Calculated properties

## Si in Fd-3m, ordered alloy with As on 1 of 32 Si sites, neutral Si31As cell of symmetry I-43m, in shear on (111) along [11-2], other stresses relaxed
r²SCAN results
true shear stress τ at γ = 21%: 7.60 GPa
true shear stress τ at γ = 24.5%: 8.28 GPa
true shear stress τ at γ = 28%: 8.75 GPa
true shear stress τ at γ = 31.5%: 8.82 GPa
true shear stress τ at γ = 35%: 8.98 GPa
true shear stress τ at γ = 38.5%: 9.06 GPa